Calculated properties

Within GGA-PBEsol, Mn substituting for Co at the coincidence interface of B20 CoSi(001) with Ti-terminated TiN(111) (one solute atom per 1.15 nm², matched at 6:15 surface cells, rotated by 0°, TiN strained by 1.5% and -2.4%) (remark: the same calculation in r2SCAN missed its lab check; an idealized interface, with no sites tried inside the TiN; the interface was relaxed in a higher electronic state; the conductor would break within itself first) is found to have a Rice-Wang change in the work of separation per solute atom (negative if embrittling) (solute on the CoSi fracture surface) of 0.19 eV.
Within r²SCAN, an In atom (with a share of the trapped electrons; neighbours O at 2.06, 2.22, 2.22 and 2.25 Å; nearest metal In at 2.84 Å; 2.06 Å from the defect) at an O vacancy with one H 2.9 Å away (charge -1; as H on metal; the missing O was bonded to 2 Ga and 1 Zn; the metals nearest to the vacant site are In at 2.1 Å, In at 2.1 Å, Zn at 2.2 Å, Zn at 3.3 Å and Ga at 3.4 Å) in In-Ga-Zn oxide (amorphous, 2:1:2 metal atomic ratio) (remark: not checked against measurements; a learned potential made the glass; it may ionize in a larger cell; metals trap two of the electrons, and in HSE06 such forms are almost never as stable as charge +1; includes a lasting rearrangement of the glass; without the cell's charged background, about 0.2 eV higher per unit of positive charge; with the core hole its sign may differ) is found to have an initial-state In 1s binding-energy shift (relative to its element's mean in the defect-free film) of 0.25 eV and an initial-state In 1s binding-energy shift (relative to the same atom without the defect) of 0.40 eV.
The band of the bend of OH bonded to Si (mixed with the bend of CH bonded to two C and Hf; Si-O stretch of O bonded to Hf and Si; the higher in wavenumber of 2 such; one mode per cell) at the reacting site after the step O-H* + Hf(MeCp)2Me(OMe) → O-Hf(MeCp)2(OMe)* + CH4 on OH-terminated α-cristobalite SiO₂(101) with 4.9 single Si-OH groups per nm² (simulation cell of 1.6 nm²) was studied in rev-vdW-DF2 (remark: such values missed their lab check in r2SCAN+rVV10; the product may have lower forms), where its harmonic wavenumber equals 1042 cm-1.
A Cl atom (bonded to W, and to Al of the surface; one of 4 alike) of intact adsorbed WCl5 on Al(111) (clean surface) (coverage = 0.91/nm2) was studied in PBEsol ΔSCF on r2SCAN+rVV10 geometries (remark: its lab check passed, but had no case like this; may be in another magnetic state), where its core-level Cl 2p3/2 binding energy (from the Fermi level, calibrated to one measured line) equals 198.61 eV.